Calculated properties

Q: What does WC give for Sc3CoIn2 in P4/mmm?
A: The density of states within about 0.2 eV of the Fermi level is 0.534 states/eV per atom, the spin polarisation near the Fermi level is -1.45 % and the largest spin moment on one atom is 0.793 μB.